Q: What does rev-vdW-DF2 give for BCl* on Rh(111)?
A: The shortest interfacial B–Rh bond, adsorbate B to surface Rh is 2.08 Å and the adsorbate B–Cl bond length is 1.74 Å.